DFT results

| compound | system | functional | remark | energy of the equally strained crystal that it was cut from relative to the bulk monoclinic (P21/c) phase without strain [meV per cation] |
|---|---|---|---|---|
| substrate-free ZrO2 film with a thickness of 8 cation layers, cut parallel to the (101) plane of the polar Pca21 crystal | polar direction c, strained +3% along both in-plane directions, no surface passivation | one-shot HSE06 on r2SCAN+rVV10 orbitals and geometries | not checked against measurements | 126.4 |
| free-standing rhombohedral (R3) HfO2(111) slab with 5 cation layers | indexed on a 5.1 × 5.1 × 5.1 Å cell, at +1.5% biaxial strain, bare, faces named by its polarization as cut | one-shot HSE06 on r2SCAN+rVV10 orbitals and geometries | not checked against measurements | 224.7 |
| freestanding (112)-oriented tetragonal Hf0.5Zr0.5O2 (P42/nmc) thin film with a thickness of 8 cation layers | clean film at a biaxial strain of +1.5%, Hf planes alternating with Zr planes, indexed to a 3.6 × 3.6 × 5.2 Å bulk cell | r2SCAN on r2SCAN+rVV10 geometries | not checked against measurements | 122.5 |